Calculated properties

## Mg7Cd7Zn13SnTe28 (C2)
HSEsol results
calculated band-gap energy (incl. SOC): 1.42 eV
calculated density: 5.24 g cm⁻³
energy above the convex hull of competing phases: 33 meV per atom

## GaTi4Ge2SbO16 (Pmma)
hybrid DFT (HSE06) results
calculated band-gap energy (incl. SOC): 2.95 eV

## monoclinic CuMg23Mo7ReN32 (Cm, No. 8)
r2SCANh results
calculated band-gap energy (incl. SOC): 2.53 eV

## trigonal SrBi2O6 (P-31m, No. 162)
hybrid DFT (HSE06) results
calculated band-gap energy (incl. SOC): 2.96 eV
energy above the convex hull of competing phases: 24 meV per atom
observed: optical gap = 2.0 eV (diffuse reflectance)

## GaAsO4 (I-4)
hybrid DFT (HSE06) results
calculated band-gap energy (incl. SOC): 5.72 eV
energy above the convex hull of competing phases: -88 meV per atom

## monoclinic Y5Bi2InS12 (C2/c, No. 15)
hybrid DFT (HSE06) results
calculated band-gap energy (incl. SOC): 2.12 eV
energy above the convex hull of competing phases: 31 meV per atom

## monoclinic Ag12Ti5SnS18 (P21, No. 4)
hybrid DFT (HSE06) results
calculated band-gap energy (incl. SOC): 1.24 eV

## K8PdTa7O23F (P4mm)
r2SCANh results
calculated band-gap energy (incl. SOC): 1.45 eV
calculated density: 6.85 g cm⁻³
energy above the convex hull of competing phases: 37 meV per atom

## PbZn15Sn16O48 (R3)
r2SCANh results
calculated band-gap energy (incl. SOC): 1.64 eV
calculated density: 7.08 g cm⁻³
energy above the convex hull of competing phases: 55 meV per atom

## triclinic Pb16PtZr16O47 (P1, No. 1)
hybrid DFT (HSE06) results
calculated band-gap energy (incl. SOC): 2.63 eV
calculated density: 7.99 g cm⁻³
energy above the convex hull of competing phases: 94 meV per atom

## monoclinic PbMg4Zn14Sn3Te2O32 (C2, No. 5)
hybrid DFT (HSE06) results
calculated band-gap energy (incl. SOC): 3.00 eV
calculated density: 6.06 g cm⁻³
energy above the convex hull of competing phases: 18 meV per atom

## trigonal Sc3In(SH)4S4 (P3m1, No. 156)
hybrid DFT (HSE06) results
calculated band-gap energy (incl. SOC): 2.36 eV

## Mg6Sn10IrSbO30 (Cm)
hybrid DFT (HSE06) results
calculated band-gap energy (incl. SOC): 1.25 eV
calculated density: 5.74 g cm⁻³
energy above the convex hull of competing phases: 70 meV per atom

## triclinic GeC11F24 (P1, No. 1)
hybrid DFT (HSE06) results
calculated band-gap energy (incl. SOC): 2.76 eV

## monoclinic AuIn17Sb6S36 (Pm, No. 6)
HSEsol results
calculated band-gap energy (incl. SOC): 1.71 eV
calculated density: 4.84 g cm⁻³
energy above the convex hull of competing phases: 45 meV per atom

## rhombohedral BiMg7AlTe7 (R3m, No. 160)
hybrid DFT (HSE06) results
calculated band-gap energy (incl. SOC): 1.10 eV

## AgGa5Se8 (P1)
hybrid DFT (HSE06) results
calculated band-gap energy (incl. SOC): 1.62 eV

## monoclinic Cu4Mg8Al3GeSe16 (Cm, No. 8)
r2SCANh results
calculated band-gap energy (incl. SOC): 0.56 eV
calculated density: 4.00 g cm⁻³
energy above the convex hull of competing phases: 45 meV per atom

## Zn8Ge6IrTaO24 (P-1)
r2SCANh results
calculated band-gap energy (incl. SOC): 1.70 eV
calculated density: 7.48 g cm⁻³
energy above the convex hull of competing phases: 125 meV per atom

## monoclinic Hf3Ge2SiO12 (C2/c, No. 15)
hybrid DFT (HSE06) results
calculated band-gap energy (incl. SOC): 6.31 eV

## monoclinic Ca11ZrC24 (C2/m, No. 12)
r2SCANh results
calculated band-gap energy (incl. SOC): 1.14 eV

## monoclinic CuZnAl2GeSi2BN8 (Pc, No. 7)
hybrid DFT (HSE06) results
calculated band-gap energy (incl. SOC): 3.75 eV
energy above the convex hull of competing phases: 99 meV per atom

## trigonal CeSc2In9(BO3)12 (P-3, No. 147)
hybrid DFT (HSE06) results
calculated band-gap energy (incl. SOC): 2.77 eV

## tetragonal NaMg14GaS16 (I4/mmm, No. 139)
hybrid DFT (HSE06) results
calculated band-gap energy (incl. SOC): 2.80 eV
calculated density: 2.78 g cm⁻³
energy above the convex hull of competing phases: 29 meV per atom